DFT results

## rock-salt SnAs in Fm-3m
GGA-PBEsol results
electronic DOS in a window of about ±0.2 eV centered on the Fermi energy: 0.318 states/eV per atom
average band velocity magnitude at EF: 14.88 10⁵ m/s

## tetragonal BaNi2P2 in I4/mmm, No. 139
r2SCAN meta-GGA results
electronic DOS in a window of about ±0.2 eV centered on the Fermi energy: 0.678 states/eV per atom
unscreened plasma energy averaged over polarisation directions: 4.968 eV
in-plane Drude plasma frequency: 5.645 eV
Drude plasma frequency for light polarized along c: 3.214 eV
(ρλ)_avg over directions: 10.62 10⁻¹⁶ Ω m²
ab-plane ρ × λ: 8.258 10⁻¹⁶ Ω m²

## HfNbN2 in P-6m2
GGA-PBEsol results
electronic DOS in a window of about ±0.2 eV centered on the Fermi energy: 0.336 states/eV per atom
average band velocity magnitude at EF: 4.710 10⁵ m/s
isotropic shear modulus μ (Hill approximation): 175.8 GPa
aggregate Young's modulus Y (VRH): 442.4 GPa
C11: 559.5 GPa
C12: 189.5 GPa

## cubic TaCo3 in Pm-3m, No. 221, same cell size and shape as TaIr3
vdW-DF2 results
electronic DOS in a window of about ±0.2 eV centered on the Fermi energy: 1.060 states/eV per atom
average band velocity magnitude at EF: 2.021 10⁵ m/s
spin polarization ratio near the Fermi energy: -88.98 %
largest local magnetic moment (spin contribution): 0.746 Bohr magnetons

## W2Ta in I4/mmm
r2SCAN meta-GGA results
electronic DOS in a window of about ±0.2 eV centered on the Fermi energy: 0.393 states/eV per atom
average band velocity magnitude at EF: 7.853 10⁵ m/s
unscreened plasma energy averaged over polarisation directions: 6.608 eV
in-plane Drude plasma frequency: 6.816 eV
Drude plasma frequency for light polarized along c: 6.172 eV
(ρλ)_avg over directions: 10.18 10⁻¹⁶ Ω m²

## orthorhombic CuAl2 (copper dialuminide) in Cmcm, No. 63
GGA-PBEsol results
electronic DOS in a window of about ±0.2 eV centered on the Fermi energy: 0.342 states/eV per atom

## B2 TiRu
LDA (VWN) results
electronic DOS in a window of about ±0.2 eV centered on the Fermi energy: 0.276 states/eV per atom
average band velocity magnitude at EF: 6.669 10⁵ m/s

## tetragonal HfNbN in P4/nmm, No. 129
r2SCAN meta-GGA results
electronic DOS in a window of about ±0.2 eV centered on the Fermi energy: 0.446 states/eV per atom
isotropic shear modulus μ (Hill approximation): 119.9 GPa
aggregate Young's modulus Y (VRH): 304.4 GPa
C11: 357.0 GPa
C12: 128.1 GPa
C13: 153.5 GPa